Simulation summary

| Crystal | Symmetry | System | Method | Remark | Result | expt. |
|---|---|---|---|---|---|---|
| CdTe<sub>3</sub> | C2/c | temperature: 600, bands: hse06, carriers: holes, doping: 19 | strained cells' levels (r2SCAN, without spin-orbit coupling) | - | holes' deformation potential 2.3 eV | - |
| Sc<sub>4</sub>ZrP<sub>5</sub> | Immm | - | DFT-r2SCAN | - | formation energy -1.68 eV/atom | - |
| cristobalite-type boron arsenate | - | - | DFT-r2SCAN | - | density 3.63 g/cm³; energy above competing phases -60 meV/atom; cohesive energy 5.23 eV/atom | density 3.64 g/cm³ |
| Cu<sub>3</sub>PSe<sub>3</sub>S | Cm | - | strained cells' levels (r2SCAN, without spin-orbit coupling) | - | electrons' deformation potential 5.3 eV | - |
| Sr2PbNbO6 | P21/c | wavelength: 633, thickness: 10 | r2SCAN, from the optical spectrum | - | plasma energy of the free electrons 2.48 eV | - |
| Y<sub>3</sub>Pt<sub>3</sub>InSb<sub>2</sub> | Imm2 | - | DFT-r2SCAN | - | formation energy -1.22 eV/atom | - |
| Mg<sub>4</sub>Hf<sub>3</sub>Zr<sub>9</sub>C<sub>3</sub>N<sub>13</sub> | R3m | - | DFT-r2SCAN | - | net magnetic moment 0.00 μB/atom | - |
| NdTeCl | P4/nmm | - | DFT-HSE06 | 4f levels left out | calculated band gap 1.00 eV | - |
| lanthanum borogermanate (LaGeBO<sub>5</sub>) | P3<sub>1</sub> | - | DFT-r2SCAN | - | bulk modulus 143 GPa | - |
| Na<sub>2</sub>NbN<sub>2</sub> | R-3m | - | r2SCAN+rVV10 | - | volume 15.2 Å³/atom | - |
| Ca<sub>2</sub>ZrN<sub>2</sub> | P-3m1 | - | DFT-r2SCAN | - | shear modulus 36 GPa; Young's modulus 94 GPa | - |
| NaC4 | Immm | - | r2SCAN+rVV10 | - | share of the positive part of the expansion at 300 K that modes with a negative Grüneisen parameter cancel, by r2SCAN 2 %; product of Young's modulus and the square of r2SCAN's mean linear expansion at 300 K with dispersion forces 134.9 J/(m³ K²) | - |